When orthorhombic Pca2_1 Hf0.5Zr0.5O2:Mg (3.12% of cation sites) with compensating vacancies on 1.56% and additional uncompensated vacancies on 1.56% of the O sites (zero stress, single Zr16Hf15MgO62 SQS, homogeneous polarization switching via the tetragonal phase) is calculated with DFT (LDA) (remark: not checked against measurements), the polarization reversal barrier is 47.6 meV per formula unit, the ΔE between final and initial polarization states, E_final − E_initial, with dopants kept on their original sites is 13.9 meV per formula unit and the P_s along c (ΔP/2) is 52.6 μC/cm².